Computed values

* Y4N2BrCl5 (Cm, No. 8): hybrid DFT (HSE06) (remark: doubtful: it includes the strain energy of another functional's geometry) mixing energy relative to Y2NCl3 and Y2NBr3 in the C2/m structure -1.095 meV/atom
* SrGa2Al6 (P4/mmm), Ge substituting for Al (site 2 of 3), 1 in 24: DFT (r2SCAN) DOS within ~0.4 eV of EF 0.404 states/eV per atom
* TaNb2WS8 (tantalum niobium tungsten sulfide) (Pmm2, No. 25), O(S) defect (next to 1 Nb and 2 Ta), 1 of 16 replaced: rVV10 DOS within ~0.4 eV of EF 0.541 states/eV per atom
* WSnS3Se (Imm2, No. 44), (110) face, film 10.2 angstroms in thickness: DFT (LDA) DOS within ~0.2 eV of EF 0.432 states/eV per atom
* Ta2NbWC4 (tantalum niobium tungsten carbide) (R3m, No. 160): PET-OMAD-S (machine-learned potential) (remark: without LO-TO splitting) highest optical phonon frequency at Γ 701 1/cm
* Ba2CuGa3Al4 intermetallic (C222, No. 21), Tl(Ga) defect (5-fold site), 1 of 9 replaced: DFT-PBEsol substitutional energy 0.56 eV
* KSnFI2 (P21/m, No. 11), Te(I) defect (5-fold site), 1 of 12 replaced: PET-OMat-S+D3(BJ) (machine-learned potential) substitutional energy 1.68 eV
* YbIn3 intermetallic, slab cut parallel to the (111) plane, approximately 8 Å thick, with Sn on the outermost In sites: hybrid DFT (HSE06) (remark: doubtful) DOS within ~0.2 eV of EF 0.129 states/eV per atom